Task: estimate the HSE06 result for Sn3AuN (Pm-3m) (remark: without LO-TO splitting).
Answer: maximum zone-center phonon frequency (no LO-TO splitting) 154 cm-1

Q: What does r²SCAN give for Ba3Ti2SnO9 (P-3m1) (remark: without LO-TO splitting)?
A: The maximum zone-center phonon frequency (no LO-TO splitting) is 746 cm-1.